clean Ru(0001) surface, reaction Ru(dmpd)2 → C14H21Ru* + H* (by C-H scission; Ru(dmpd)2 = bis(2,4-dimethylpentadienyl)ruthenium) at a full inhibitor layer of (dimethylamino)trimethylsilane (bound by SiMe3(NMe2) → SiC5H14N* + ½ H2; 1.9 per nm²), 1.57 nm² cell, gas at 10 Pa by transition-state theory on optB88-vdW//r2SCAN+rVV10 (remark: not checked against measurements; an unconfirmed saddle; the inhibitors move aside, over an unknown barrier; with estimated vibrations) => Arrhenius activation energy at 250 °C, relative to the adsorbed state 1.08 eV, decadic logarithm of the rate coefficient in s⁻¹ for reaction out of the adsorbed state at 250 °C 2.0, lg(k_rev/s⁻¹), T = 250 °C 4.9, log10 of the reactive sticking probability at 250 °C -12.0
clean W(110) surface, tetrakis(tert-butoxo)hafnium adsorbed on a full inhibitor layer of trimethoxy(propyl)silane (bound by Si(nPr)(OMe)3 → SiC5H13O2* + CH2O* + ½ H2; 2.0 per nm²), 1.48 nm² cell by r2SCAN+rVV10 => shortest H(molecule)–H(inhibitor) distance 2.23 Å, height of the precursor Hf atom above the topmost heavy atom of the undisturbed layer 1.6 Å, net charge of the adsorbed molecule by Bader charge analysis 0.01 e
c-Ge (Fd-3m) at a substitutional Tl doping level of 3.4×10²⁰ cm⁻³ (atomic fraction 0.781%), periodic array of neutral dopants, at the undoped r2SCAN lattice, no spin-orbit coupling, conduction band edge taken at L by r²SCAN (remark: not checked against measurements) => penetration of the Fermi level into the valence band of the impurity-free host with as many holes in a uniform negative background 0.214 eV
B diffusion from a deeper to a shallower site at Ni/Si-terminated NiSi(111), axes b < a < c, 1.3 B atoms/nm², from its most stable site 2.15 to 4.3 Å deep to that up to 2.15 Å deep by r2SCAN+rVV10 on rescaled rev-vdW-DF2 geometries (remark: not checked against measurements; the saddle leads to a state with a displaced host atom) => zero-point-exclusive overall barrier height 0.44 eV
gaseous MoMe(CO), name: carbonyl(methyl)molybdenum by CCSD(T)//ωB97X-D3(BJ) (remark: not checked against measurements; a ground state's spin is unsure) => AEA 0.99 eV, vertical detachment energy (VDE) of the anion 1.27 eV
amorphous HfO2 with 6.7 OH per 100 Å² of surface, reaction O-[C4H12NSi]* + Hf(NMe2)4 → O-Hf(NMe2)3* + [C4H12NSi]NMe2 (Hf(NMe2)4 = tetrakis(dimethylamido)hafnium) at a full inhibitor layer of bis(dimethylamino)dimethylsilane (bound by SiMe2(NMe2)2 + H* → SiC4H12N* + C2H7N; 1.7 per nm²), 1.19 nm² cell, gas at 10 Pa by transition-state theory on optB88-vdW//r2SCAN+rVV10 (remark: not checked against measurements; a higher saddle may lie on the way; an unconfirmed saddle; one patch of a glass that a learned potential made; other bonds change too; with estimated vibrations) => log₁₀ of the net reaction rate per surface site (s⁻¹) at 150 °C, side reactions ignored -17.4, log₁₀ of the net reaction rate per surface site (s⁻¹) at 250 °C, side reactions ignored -15.6, log₁₀ of the net reaction rate per surface site (s⁻¹) at 350 °C, side reactions ignored -14.3
the aqueous cleavage of the Sn-O bond of Sn(OH)3-OSn(OH)2CH3 (a cluster model of a tin-oxo resist) by H3PO4, 3 further explicit waters, etchant at 1 mol/L, a path on which the metal first binds the new group by LC-ωPBE-D3(BJ)/SMD//B3LYP-D4 (remark: this method missed its lab check; includes the metal's uptake of water; the metal may hold too few waters; forms with a further bridge, which can be much lower, were left out) => ΔG(separated reactants → reactant complex) at 25 °C -34.5 kJ mol⁻¹, Gibbs free energy of the first transition state (Sn-O bond formation) relative to the separated reactants at 25 °C -25.1 kJ mol⁻¹, relative free energy of the pre-cleavage intermediate carrying a new non-aqua ligand on the metal (25 °C, sum of isolated reactants set to zero) -86.9 kJ mol⁻¹, ΔG_PC relative to isolated reactants (T = 25 °C) -36.2 kJ mol⁻¹
melt-quenched amorphous InGaZnO4 (quench rate 3 K/ps), O atom (bonded to 2 Ga and 1 Zn; 2.48 Å from the defect) at an O vacancy holding two H (charge 0; as two H on metals; the missing O was bonded to 3 Ga; nearest metals Ga at 1.6 Å, Ga at 2.1 Å, Ga at 2.8 Å, Ga at 2.9 Å and Zn at 3.3 Å) by LAK on r2SCAN geometries (remark: such values missed their lab check; a learned potential made the glass; includes a lasting rearrangement of the glass) => ¹⁷O quadrupole coupling constant (C_Q) -4.12 MHz
NH3* → NH2* + H* on Cp-precovered Mo(110) (2.3 Cp/nm²), 1.75 nm² cell by harmonic transition-state theory on r2SCAN+rVV10//rev-vdW-DF2 (remark: the same calculation in rev-vdW-DF2 missed its lab check on clean surfaces' barriers) => log10(k_f/s⁻¹) at 200 °C 7.3, log10(k_f/s⁻¹) at 300 °C 8.2, log10(k_f/s⁻¹) at 400 °C 8.8, log10 of the site-normalized backward rate constant in s⁻¹ at unit coverages, 300 °C -1.8
GaN (#186), Ni interstitial at the c-screw threading dislocation, Burgers vector [0001], line along [0001], lowest core structure found, one defect per 10.4 Å of line by HSE06 on r2SCAN geometries (remark: the same calculation in r2SCAN missed its lab check in Si) => defect–dislocation binding energy at E_F = E_V + 1.36 eV, positive for attraction 3.45 eV, defect–dislocation binding energy at E_F = E_V + 3.07 eV, positive for attraction 4.63 eV
Nb6Zn7 (#166), r2SCAN structure by r2SCAN + Boltzmann transport with a constant relaxation time (remark: this method missed its lab check on Hall coefficients for a constant mean free path) => low-field ordinary Hall constant at 295 K for a field applied along the a direction (positive if hole-like) 5.28 ×10⁻¹⁰ m³/C, low-field ordinary Hall coefficient R_H at 295 K for B ∥ c -30.6 ×10⁻¹⁰ m³/C, orientation-averaged normal Hall coefficient at 295 K (low field, negative for n-type conduction) -6.67 ×10⁻¹⁰ m³/C
I⁻ + In channel in DEA to gaseous InI by CCSD(T)//ωB97X-D3(BJ) (remark: not checked against measurements) => minimum energy thermochemically required for the reaction at 0 K 0.20 eV
single Mn atom on suspended monolayer h-BN with a six-atom nanopore (one ring missing), 6 rim atoms each saturated by one H, where it lands, in a periodic sheet of 72 atoms by HSE06+rVV10 on r2SCAN+rVV10 geometries => HOMO level, with the atom-side vacuum level as zero -4.71 eV, bottom empty electronic level, measured from the vacuum level on the side where the atom sits -1.59 eV
gas-phase dissociative ionization e⁻ + GaEtCl → GaEt⁺ + Cl + 2 e⁻ by r2SCAN-D4//ωB97X-D3(BJ) (remark: not checked against measurements) => minimum energy thermochemically required for the reaction at 0 K 10.53 eV
reaction AlCpCl2* → AlCpCl* + Cl* on Al/Ir-terminated IrAl(110) by rev-vdW-DF2 (remark: this method missed its lab check; the saddle has no imaginary mode on a rigid slab) => reaction barrier measured from the adsorbed reactant 0.34 eV, transition-state energy referenced to the vapour-phase reactant -2.79 eV
the reaction CFO* → CF* + O* on Ir(111) by RPBE//rev-vdW-DF2 => reaction barrier measured from the adsorbed reactant 1.92 eV
freestanding Hf0.5Zr0.5O2 membrane with (011) faces and 8 cation layers, derived from the monoclinic P21/c polymorph, Hf and Zr in alternate planes, at +3% biaxial strain, bare by r2SCAN+rVV10 (remark: not checked against measurements; the k-mesh can miss a band edge) => ionisation energy on the higher-vacuum-level side 6.35 eV, ionization energy (IE) on the side with the lower vacuum energy 6.27 eV, higher-vacuum-level-side electron affinity 2.24 eV, EA (lower-vacuum-level face) 2.17 eV, calculated E_g (counting any surface states) 4.11 eV
Ti2N (#136), H bound to the N vacancy, H next to 6 Ti by r²SCAN => d_min(H-Ti) 2.03 Å, H offset from the closest perfect-lattice N position (a vacancy) 0.00 Å
amorphous Si28B24N54C8H10 cell representing SiBCN with 8 at.% H, reaction Si-C + HF → Si-F + H-C of one molecule with one Si-C bond, mean over 3 typical bonds by r2SCAN on r2SCAN+rVV10 geometries (remark: the same calculation in r2SCAN+rVV10 missed its lab check on reaction energies; the glass is a bond-switching model; this glass's gap and easiest reactions may be those of defects; many such bonds gave no path) => reaction energy relative to the gas-phase molecule and the pristine glass (negative = exothermic) -0.02 eV
gas-phase reaction BMe2(acac) → BMe(acac) + Me, acac: acetylacetonato by ωB97M-V//PBE0-D3(BJ) (remark: not checked against measurements) => bond dissociation enthalpy, ΔH_298 229.4 kJ mol⁻¹, Gibbs free energy change of the reaction at 298 K and 1 bar 181 kJ mol⁻¹, Gibbs free energy change of the reaction at 500 K and 1 bar 146 kJ mol⁻¹, Gibbs free energy change of the reaction at 700 K and 1 bar 112 kJ mol⁻¹
gaseous AlPhCl, name: chloro(phenyl)aluminium by ωB97M-V//ωB97X-D3(BJ) => weight of Al-centered 3s orbitals in the vertical-ionization hole orbital 35 %, weight of Al-centered 3p orbitals in the vertical-ionization hole orbital 32 %, weight of C-centered 2p orbitals in the vertical-ionization hole orbital 12 %, weight of Cl-centered 3p orbitals in the vertical-ionization hole orbital 9 %, hole-orbital weight outside the occupied free-atom shells (vertical ionization) 7 %, √⟨r²⟩ of the orbital emptied upon vertical ionization 1.9 Å
Hf0.5Zr0.5O2 (polar orthorhombic, No. 29) doped with Ga and Ta on 12.5% and 12.5% of the cation sites respectively, stress-free, one quasi-random Hf12Zr12Ga4Ta4O64 cell, single domain, axis 1 the long one and 3 along the polarization as counted from fluorite by LDA (remark: not checked against measurements; uncertain, as one strain is very soft; functionals disagree widely) => d33 piezoelectric coefficient -2.6 pm/V
CuAl2 (#140), Zn(Cu) by RPBE (remark: not checked against measurements) => E_f − E_f,min for Zn sites, Cu-rich limit bounded by zero native defect formation energy 0.70 eV, E_f − E_f,min for Zn sites, Al-rich limit bounded by zero native defect formation energy 0.00 eV, defect formation energy relative to the lowest-energy Zn site, with chemical potentials halfway between their extremes 0.14 eV
Si3N4 glass, reaction Si-N + H2S → Si-SH + H-N of one molecule with one Si-N bond, at one 1.65 Å bond picked as typical, with the attacked Si bonded to 4 N, and the leaving N to 2 Si at an angle of 129° to the bond by rev-vdW-DF2 on r2SCAN+rVV10 geometries (remark: not checked against measurements; a learned potential made the glass) => insertion energy of the intact molecule from the gas phase to a site beside the bond in the empty glass 3.84 eV
dried amorphous SiO2, with strained, exposed Si and 1.4 free OH per nm², reaction HfCl4 → HfCl3* + Cl* (opening one of the surface's Si-O bonds), 1.45 nm² cell by ωB97M-V//r2SCAN+rVV10 (remark: r2SCAN+rVV10 missed its lab check on barriers; a higher saddle may lie on the way; one patch of a glass that a learned potential made; the slab has a lower form) => activation energy E_a referenced to the adsorbed state 0.23 eV, TS energy relative to separated reactants -1.07 eV
amorphous Al2O3 with 7.2 OH per 100 Å² of surface, reaction O-H* + Mo(PhEt)2 → O-Mo(PhEt)(PhEt·H)* (Mo(PhEt)2 = bis(ethylbenzene)molybdenum) at a full inhibitor layer of acetylacetone (enol) (bound by Hacac + OH* → C5H7O2* + H2O; 3.6 per nm²), 1.11 nm² cell by HSE06-D3(BJ)//r2SCAN+rVV10 (remark: not checked against measurements; one patch of a glass that a learned potential made; the slab has a lower form) => reaction energy with the products still adsorbed, referenced to the separated reactants 2.85 eV
gas-phase ion-pair formation e⁻ + Mo(allyl)(CO)2 → Mo(CO)2⁺ + allyl⁻ + e⁻ by ωB97M-V//ωB97X-D3(BJ) (remark: not checked against measurements; far from the other functionals; a ground state's spin is unsure) => minimum energy thermochemically required for the reaction at 0 K 9.13 eV
bare (10-10) face of hexagonal wurtzite ZnO, reaction ZnCl2* + TMEDA(g) → ZnCl2(TMEDA)* (TMEDA = tetramethylethylenediamine) at a top Zn atom (originally bonded to 3 O), 1.34 nm² cell by ωB97M-V//r2SCAN+rVV10 (remark: not checked against measurements; a state may be metastable) => reaction energy of ligand uptake -1.89 eV
interstitial H in amorphous In-Ga-Zn oxide (In:Ga:Zn = 2:1:2), charge -1, as a hydroxyl whose O is bonded to Ga at 1.96 Å, In at 2.25 Å, In at 2.43 Å, with the next O 1.72 Å from H by r²SCAN (remark: a learned potential made the glass; this method's wavenumbers just missed their lab check) => harmonic O–H bond-stretching wavenumber 3181 cm^-1, bond length d(O-H) 0.991 Å, Q_B(H) 0.60 e
[Cu(H2O)4]⁺(aq) + C3H2O4²⁻(aq) ⇌ [Cu(C3H2O4)(H2O)2]⁻(aq) + 2 H2O, ligand, in any protonation state: malonate by r2SCAN-D4/SMD//B3LYP-D4 with no outer waters (remark: the same calculation in ωB97M-V/SMD missed its lab check; the method's mean absolute error on like measurements is 8.8 log units) => log K for binding at 25 °C 9.4
gas-phase reaction Fe(CO)3 → Fe(CO)2 + CO by r2SCAN-D4//PBE0-D3(BJ) (remark: this method missed its lab check) => bond dissociation enthalpy, ΔH_298 183.7 kJ mol⁻¹
bare TiN(100), reaction Ru(chd)(CO)3 → Ru(chd)(CO)2* + CO* (Ru(chd)(CO)3 = tricarbonyl(1,3-cyclohexadiene)ruthenium) at a full inhibitor layer of butanethiol (bound by BuSH → C4H9S* + ½ H2; 5.6 per nm²), 1.78 nm² cell, gas at 10 Pa by transition-state theory on rev-vdW-DF2//r2SCAN+rVV10 (remark: not checked against measurements; from a constrained structure, not a true saddle; its electronic state is in doubt; the final products' energy is unknown; the reference layer relaxed to a lower form; with estimated vibrations) => log₁₀ of the net reaction rate per surface site (s⁻¹) at 150 °C, side reactions ignored -83.9, log₁₀ of the net reaction rate per surface site (s⁻¹) at 250 °C, side reactions ignored -68.4, log₁₀ of the net reaction rate per surface site (s⁻¹) at 350 °C, side reactions ignored -57.9